DFT results

Task: estimate the r2SCAN meta-GGA result for VSnO4 (Cmmm) (1 + 1 superlattice).
Answer: magnetic moment 0.17 μB/atom

Task: estimate the DFT (PBEsol) result for RhNi3 (I4/mmm).
Answer: magnetic moment 0.67 μB/atom

Task: estimate the HISS result for MgZrCo2Ni2 (Imm2) (1 + 1 superlattice) (remark: doubtful: the cells may be in different spin or electronic states, so their differences needn't come from the stated change).
Answer: magnetic moment 0.65 μB/atom

Q: What does HISS give for zircon-type GdAsO4?
A: The magnetic moment is 1.17 μB/atom.

Task: estimate the r2SCAN meta-GGA result for FeCo3Al2 (P4/mmm).
Answer: magnetic moment 0.86 μB/atom

Task: estimate the DFT (PBEsol) result for U2AsPS2 (P4/nmm) (2 + 2 superlattice).
Answer: magnetic moment 0.69 μB/atom

Q: What does rev-vdW-DF2 give for MnPtSe2S2 (P21/m) (2 + 2 superlattice)?
A: The magnetic moment is 0.46 μB/atom.

Task: estimate the DFT (PBEsol) result for CuNi (P-6m2) (3 + 3 superlattice).
Answer: magnetic moment 0.26 μB/atom

Q: What does r2SCAN meta-GGA give for NaCuMnTe2 (P3m1)?
A: The magnetic moment is 1.00 μB/atom.

Task: estimate the optB88-vdW result for MnCoSi (Pnma).
Answer: magnetic moment 1.04 μB/atom

Task: estimate the DFT (PBEsol) result for Ca2Eu2As2O (I4/mmm) (1 + 1 superlattice).
Answer: magnetic moment 2.00 μB/atom

Task: estimate the optB88-vdW result for MnCrB2 (I-4m2) (1 + 1 superlattice).
Answer: magnetic moment 0.36 μB/atom

Q: What does DFT (PBEsol) give for Ti4MnCr (Cmme) (2 + 2 superlattice)?
A: The magnetic moment is 0.10 μB/atom.

Task: estimate the TPSS result for CaRu2Ni3 (P6/mmm).
Answer: magnetic moment 0.47 μB/atom

Q: What does TASK give for ReWTe4 (P-6m2) (1 + 1 superlattice)?
A: The magnetic moment is 0.16 μB/atom.

Q: What does r2SCAN meta-GGA give for FeNiPd3Au (Pmmm) (1 + 1 superlattice)?
A: The magnetic moment is 0.83 μB/atom.

Task: estimate the DFT (PBEsol) result for Co4Ni (Immm).
Answer: magnetic moment 1.40 μB/atom

Q: What does HSE06 hybrid DFT give for GdScCu4 (Pmna) (2 + 2 superlattice)?
A: The magnetic moment is 1.25 μB/atom.

Task: estimate the r2SCAN meta-GGA result for MnCrB4 (P6/mmm) (2 + 2 superlattice).
Answer: magnetic moment 0.80 μB/atom

Q: What does DFT (PBEsol) give for MnCoFe6Pd2Ni2 (Pm) (1 + 1 superlattice) (remark: doubtful)?
A: The magnetic moment is 1.31 μB/atom.

Q: What does DFT (PBEsol) give for Fe3Co3Ni2 (P2/m) (1 + 1 superlattice)?
A: The magnetic moment is 1.70 μB/atom.

Task: estimate the DFT (PBEsol) result for GdH3 (P63/mmc).
Answer: magnetic moment 1.75 μB/atom

Task: estimate the vdW-DF-cx result for MnAg4ZnAl2 (P4/mmm).
Answer: magnetic moment 0.45 μB/atom

Q: What does r2SCAN meta-GGA give for CoPdMn2 (R-3m)?
A: The magnetic moment is 2.47 μB/atom.

Task: estimate the BEEF-vdW result for MnFeAl4 (P4/mmm).
Answer: magnetic moment 0.16 μB/atom

Task: estimate the PBEsol+SOC result for EuFCl (P4/nmm).
Answer: magnetic moment 2.32 μB/atom

Task: estimate the HSE06 hybrid DFT result for RbEuO2 (R-3m).
Answer: magnetic moment 1.50 μB/atom

Task: estimate the HSE06 hybrid DFT result for EuLiTeH (P4/nmm).
Answer: magnetic moment 1.75 μB/atom

Q: What does DFT (PBEsol) give for MnFeB (P4/nbm) (2 + 2 superlattice)?
A: The magnetic moment is 0.52 μB/atom.

Q: What does DFT (PBEsol) give for LaCmBr6 (P-6)?
A: The magnetic moment is 0.88 μB/atom.

Task: estimate the r2SCAN meta-GGA result for Sc6Ru4FeCo (Pmma) (2 + 2 superlattice).
Answer: magnetic moment 0.20 μB/atom

Q: What does r2SCAN meta-GGA give for CrMnAs2 (Pmn21)?
A: The magnetic moment is 1.04 μB/atom.